DFT results

| crystal | space group | functional | remark | energy relative to the Pma2 structure [meV/atom] |
|---|---|---|---|---|
| CuBiO2 | Immm | LDA | doubtful: it includes the strain energy of another functional's geometry | -171.8 |